compound	system	functional	remark	result
amorphous InGaZnO4 slab bearing 6.9 OH per square nanometer of surface	band of the O-H stretch of hydrogen-bonded OH bonded to Si (one mode per cell) at the reacting site after the step O-Si(SiCl3)Cl2* + H2O → O-Si(SiCl3)Cl(OH)* + HCl (earlier: Si2Cl6 binds at O-H and loses Cl as HCl; SiCl3 = trichlorosilyl), lateral cell size 1.2 nm²	PBEsol	not checked against measurements; one small patch, and a learned potential made the glass; another conformer than in r2SCAN+rVV10; the product may have lower forms; rough, from few k-points	infrared intensity (per cell, summed over both in-plane directions) 2200 km/mol
amorphous SiO2 slab bearing 4.1 OH per square nanometer of surface	band of the N-C stretch of CH3 bonded to N (mixed with the N-C stretch of CH2 bonded to C and N; one mode per cell) at the reacting site before the step O-H* + (O)2Hf(NEtMe)2* → (O)3Hf(NEtMe)* + HNEtMe (earlier: Hf(NEtMe)4 binds at O-H and loses NEtMe as HNEtMe, then the grafted group loses NEtMe as HNEtMe to another O-H), lateral cell size 1.5 nm²	rev-vdW-DF2	not checked against measurements; one small patch, and a learned potential made the glass	infrared intensity (per cell, field normal to the surface) 0.8 km/mol
hydroxylated (-111)-oriented monoclinic HfO2 surface with 2.3 × 10¹⁴ terminal and 2.3 × 10¹⁴ bridging OH per cm²	band of the C-C stretch of CH bonded to two C and Ru (mixed with the bend of CH bonded to two C and Ru; the higher in wavenumber of 2 such; 2 modes per cell) at the reacting site after the step O-H* + RuCp2 → O-Ru(C5H5)* + CpH, lateral cell size 1.3 nm²	PBEsol	not checked against measurements; the product may have lower forms; rough, from few k-points	infrared intensity (per cell, summed over both in-plane directions) 5.6 km/mol
clean Ru(0001)	band of the up-and-down vibration of H bonded to three Ru (mixed with the rock of CH3 bonded to O; one mode per cell) at the reacting site before the step OMe* + H* → MeOH (earlier: MeOH dissociates at a bond to H), lateral cell size 1.0 nm²	r²SCAN+rVV10	not checked against measurements	infrared intensity (per cell, field normal to the surface) 0.3 km/mol
2×1-reconstructed (100) face of silicon with each row consisting of identically oriented NH2–Si–Si–H dimers	band of the Si-N stretch of NH2 bonded to Si (3 modes per cell) at the reacting site before the step N-H* + SiMe3(NMe2) → N-SiMe3* + HNMe2, lateral cell size 1.2 nm²	PBEsol	not checked against measurements	infrared intensity (per cell, field normal to the surface) 30 km/mol
hydroxylated α-Al2O3(0001) (15.3 bridging OH/nm²)	band of the O-H stretch of OH bonded to two Al (one mode per cell) at the reacting site before the step O-SiMe3* + TiCl4 → O-TiCl3* + SiMe3Cl (earlier: SiMe3(NMe2) binds at O-H and loses NMe2 as HNMe2), lateral cell size 1.4 nm²	PBEsol	not checked against measurements	infrared intensity (per cell, field normal to the surface) 1.1 km/mol
H-covered Ge(111)	band of the bend of GeH bonded to three Ge (2 modes per cell) at the reacting site before the step AsH3(g) + H* → AsH2* + H2(g) (at a surface Ge atom), 1.2 nm² cell	r²SCAN+rVV10	not checked against measurements	infrared intensity (per cell, field normal to the surface) 0.0 km/mol
(0001) surface of β-Si3N4 bearing 6.0 NH2 and 6.0 NH per square nanometer	band of the antisymmetric Si-N stretch of NH bonded to two Si (one mode per cell) at the reacting site after the step Mo(CO)6 → Mo(CO)5* + CO, lateral cell size 1.5 nm²	r²SCAN+rVV10	not checked against measurements; the product may have lower forms; less sure, as it couples to atoms that were held	infrared intensity (per cell, field normal to the surface) 1.4 km/mol
clean Si0.5Ge0.5(001)-2×1 slab	band of the Si-H stretch of SiH2 bonded to C and Si (2 modes per cell) at the reacting site after the step SiH3CH3(g) → SiH2CH3* + H* (at the two atoms of one dimer (bare Si and bare Si)), lateral cell size 2.5 nm²	rev-vdW-DF2	not checked against measurements; the product may have lower forms	infrared intensity (per cell, field normal to the surface) 19 km/mol
clean Mo(110)	band of the scissor of CH2 bonded to C and three Mo (one mode per cell) at the reacting site before the step Et* + H* → C2H6 (earlier: C2H6 dissociates at a bond to H), lateral cell size 1.1 nm²	rev-vdW-DF2	not checked against measurements	infrared intensity (per cell, field normal to the surface) 0.9 km/mol
bare Ir(111)	band of the antisymmetric C-H stretch of CH3 bonded to Al (2 modes per cell) at the reacting site before the step Cl* + AlMe2* → AlMe2Cl (earlier: AlMe2Cl monomer dissociates at its bond to Cl), 1.0 nm² cell	rev-vdW-DF2	not checked against measurements	infrared intensity (per cell, field normal to the surface) 0.3 km/mol
hydroxylated (001) face of monoclinic-phase ZrO2 with bridge-bonded OH at an areal density of 7.5 nm⁻²	band of the O-H stretch of hydrogen-bonded OH bonded to two Zr (4 modes per cell), lateral cell size 1.1 nm²	PBEsol	not checked against measurements	infrared intensity (per cell, field normal to the surface) 9.5 km/mol